First-principles data

## Tl₃B₃S₁₀ [P1̄]
DFT (r2SCAN) results
n-type DOS effective mass: 0.97 mₑ
effective density of states in the conduction band at 300 K: 2.4e+19 per cm³
energy separation to the next conduction band: 0.11 eV
m_h: 2.3 mₑ
hole density-of-states effective mass: 3.1 mₑ
hole effective density of states (Nv) at 300 K: 1.4e+20 per cm³

## strontium silver bismuth fluoride SrAg₂BiF₈ [P1̄]
DFT (r2SCAN) results
local magnetic moment on Ag: 0.33 Bohr magnetons

## CaScNi2P2 [P-3m1]
DFT (r2SCAN) results
number of electrons in occupied 3d states per Sc atom: 1.8
mean energy of the filled scandium 3d states measured from the Fermi level: -2.55 eV
number of electrons in occupied 3d states per Ni atom: 9.0
mean energy of the filled nickel 3d states measured from the Fermi level: -1.95 eV
number of electrons in occupied 3p states per P atom: 4.2
mean energy of the filled phosphorus 3p states measured from the Fermi level: -3.77 eV

## intermetallic Zr₄NbAl₃ [I4/mcm]
DFT (r2SCAN) results
computed electronic band gap: 0.00 eV

## Eu(BH₄)₂ (europium(II) borohydride) [Pbcn]
DFT (r2SCAN) results
local magnetic moment on Eu: 6.75 Bohr magnetons

## potassium gold telluride KAuTe [Pmma]
hybrid DFT (HSE06) results
computed direct gap E_g^dir: 1.25 eV
computed SOC-corrected band gap: 1.13 eV
computed direct band gap with SOC: 1.13 eV

## Ag₃NbTe₂Se₂ [Cmm2]
r²SCAN+rVV10 results
C44: 7.7 GPa
C55: 6.3 GPa
C66: 18.0 GPa

## Zr4MnCu3 [P4/mmm]
DFT (r2SCAN) results
energy width ΔE of the hyperbolic window: 0.00 eV
mean imaginary dielectric constant ε₂ due to interband transitions at wavelengths of 800 to 2500 nm: 38

## yttrium nickel ruthenium germanide Y₂Ni₄RuGe₃ [P4̄m2]
DFT (r2SCAN) results
remark: metallic, and in good metals electrons carry most of the heat
B/G: 2.68
speed of longitudinal sound waves: 5.25 km s⁻¹
shear-wave speed c_s: 2.62 km s⁻¹
mean sound speed: 2.94 km s⁻¹
θ_D: 349 K
minimum lattice thermal conductivity κ_min: 0.93 W/(m·K)

## BaYTe₂F [P4/mmm]
r²SCAN+rVV10 shifted to the HSE06 gap results
refractive index perpendicular to the c axis at 589 nm: 3.13
refractive index at 589 nm for light polarized along c: 2.35

## CsGaAsH [P3m1]
hybrid DFT (HSE06) results
computed direct gap E_g^dir: 1.74 eV
computed SOC-corrected band gap: 1.64 eV

## Sr5Cr5O14 [R-3m]
r²SCAN+U results
net spin moment: 0.00 μ_B/atom

## Sr2Rh2As [C2/c]
DFT (r2SCAN) results
worst-axis ρ_0λ: 130 ×10⁻¹⁶ Ω m²

## A-site-ordered perovskite BaLaCo2O6 [P4/mmm]
r²SCAN+U results
density of states at the Fermi energy: 0.16 per eV per atom

## intermetallic Hf₂MnAu [P4/mmm]
DFT (r2SCAN) results
NN Hf–Mn separation: 2.84 Å
NN Hf–Au separation: 2.95 Å

## LiUBrF₄ [C2/m]
r²SCAN+U results
average Bader volume per Li atom: 3.2 Å³
average Bader volume per U atom: 16.9 Å³
average Bader volume per Br atom: 37.0 Å³
average Bader volume per F atom: 16.4 Å³